| Formula | Space group | System | Method | Remark | Result | experiment |
|---|---|---|---|---|---|---|
| SrTiF₆ | - | (110)-cut slab, with a thickness of about 9 Å, orientation given in the ordered crystal's own axes | hybrid DFT (HSE06) | - | calculated band gap 5.3 eV | - |
| tetragonal HfPd₆In | P4/mmm | neutral In antisite on the Pd site (In(Pd)) (next to 4 In and 8 Pd), 32-atom supercell | hybrid DFT (HSE06) | - | density of states within about 0.4 eV of the Fermi level 0.151 states/eV per atom | - |
| monoclinic NaScAs₂O₇ | C2 | neutral vacancy on the O sublattice (V(O)) (site 1 of 4), pure-element reservoirs, 33-atom supercell | hybrid DFT (HSE06) | - | formation energy 3.1 eV | - |
| monoclinic Ga₃N₂P | C2 | (100) facet, 15.2 Å slab | OFR2 | - | ionization potential 5.5 eV | - |
| Mn3Fe2Ge3 | P63/mcm | Si substituting for Ge, 1 in 12 | hybrid DFT (HSE06) | - | density of states within about 0.4 eV of the Fermi level 0.254 states/eV per atom; spin polarisation near the Fermi level -23.14 %; net spin moment of the cell 59.28 μB; largest spin moment on one atom 3.673 μB | - |
| orthorhombic CuInS₂ | Pna2₁ | (010) facet, 7.7 Å slab | DFT (r2SCAN) | - | calculated smallest direct gap 1.007 eV | bulk CuInS2 (chalcopyrite, I-42d): band gap 1.5 eV |
| tetragonal SrMnSi | P4/nmm | (100) facet, 3.9 Å slab | DFT (PBEsol) | - | magnetic moment 0.9 μB/atom | - |
| monoclinic CuAlSeTe | Cc | (010) facet, 8.2 Å slab | hybrid DFT (HSE06) | - | ionization potential 5.8 eV | - |
| trigonal Ta₅VC₃ | P3m1 | neutral vacancy on the Ta sublattice (v(Ta)) (site 2 of 5), 36-atom supercell | hybrid DFT (HSE06) | - | density of states within about 0.4 eV of the Fermi level 0.254 states/eV per atom | - |
| Nb | - | substitutional Ce atom (Ce(Nb)), 1 in every 32 substituted | hybrid DFT (HSE06) | - | density of states within about 0.4 eV of the Fermi level 1.144 states/eV per atom | - |
| BeSnSb2 | I-42d | - | hybrid DFT (HSE06) | doubtful: it includes the strain energy of another functional's geometry | formation energy 0.0 eV/atom | - |
| InSnAu4Sb2Bi4 | Pm | - | optB88-vdW | - | density of states within about 0.4 eV of the Fermi level 0.382 states/eV per atom | - |